DFT results

| crystal | functional | remark | static dielectric constant |
|---|---|---|---|
| amorphous Sn38Zn33Ga29 oxide | r²SCAN | a learned potential made the glass | 14.253 |
| Si–Mg–O–N glass (28.6 at.% Si, 12.8 at.% Mg, 35.7 at.% O and 22.8 at.% N) | r²SCAN | a learned potential made the glass | 8.026 |
| Si–B–O–N glass (36.9 at.% Si, 5 at.% B, 11.6 at.% O and 46.5 at.% N) | r²SCAN | a learned potential made the glass | 7.807 |
| amorphous Hf48La29Al23 oxide | r²SCAN | a learned potential made the glass | 18.420 |
| Hf–Ta–O glass (26.9 at.% Hf, 5.5 at.% Ta and 67.6 at.% O) | r²SCAN | a learned potential made the glass | 18.392 |
| amorphous Si93Sr7 oxynitride with 78% N | r²SCAN | a learned potential made the glass | 8.125 |
| amorphous Ge28Sb19Te28Se25 | r²SCAN | a learned potential made the glass | 31.550 |
| amorphous As29Ge28Se43 | r²SCAN | a learned potential made the glass | 12.846 |
| Si–Hf–Zr–O glass (12.3 at.% Si, 12 at.% Hf, 9 at.% Zr and 66.7 at.% O) | r²SCAN | a learned potential made the glass | 13.408 |
| Si–Al–O glass (27.9 at.% Si, 6.5 at.% Al and 65.6 at.% O) | r²SCAN | a learned potential made the glass | 4.170 |
| SiTeS glass (atomic ratio Si:Te:S = 31:51:18) | r²SCAN | a learned potential made the glass | 9.014 |
| Al–B–Y–O glass (22.4 at.% Al, 8.8 at.% B, 8.8 at.% Y and 60 at.% O) | r²SCAN | a learned potential made the glass | 9.898 |
| Si–Al–O glass (21.1 at.% Si, 14.7 at.% Al and 64.2 at.% O) | r²SCAN | a learned potential made the glass | 4.637 |
| amorphous Si61Ti18P14Zr7 oxide | r²SCAN | a learned potential made the glass | 5.778 |
| Sn–Ga–Si–O glass (23.4 at.% Sn, 9.8 at.% Ga, 1.7 at.% Si and 65 at.% O) | r²SCAN | a learned potential made the glass | 13.692 |
| Ti–Nb–O glass (22.2 at.% Ti, 9.5 at.% Nb and 68.3 at.% O) | r²SCAN | a learned potential made the glass | 25.648 |
| Si–Sr–Ca–O–N glass (22 at.% Si, 17.6 at.% Sr, 4.4 at.% Ca, 36.4 at.% O and 19.6 at.% N) | r²SCAN | a learned potential made the glass | 11.502 |
| Si–Al–O–N glass (34 at.% Si, 3 at.% Al, 44.1 at.% O and 18.9 at.% N) | r²SCAN | a learned potential made the glass | 5.392 |
| amorphous Al73Ca16B11 oxynitride with 7% N | r²SCAN | a learned potential made the glass | 8.120 |
| BN:H glass (60 at.% B, 34 at.% N and 6 at.% H, ρ = 2.889 g/cm³) | r²SCAN | a learned potential made the glass | 10.208 |
| B–Al–Ti–Si–O glass (22.2 at.% B, 7.7 at.% Al, 4.6 at.% Ti, 3.8 at.% Si and 61.7 at.% O) | r²SCAN | a learned potential made the glass | 5.362 |
| SiN:H glass (49 at.% Si, 22 at.% N and 29 at.% H, ρ = 2.211 g/cm³) | r²SCAN | a learned potential made the glass | 9.228 |
| Hf–Zr–La–O glass (24.6 at.% Hf, 6.7 at.% Zr, 2.4 at.% La and 66.3 at.% O) | r²SCAN | a learned potential made the glass | 20.097 |
| Hf–Ti–O glass (30.3 at.% Hf, 3 at.% Ti and 66.7 at.% O) | r²SCAN | a learned potential made the glass | 18.373 |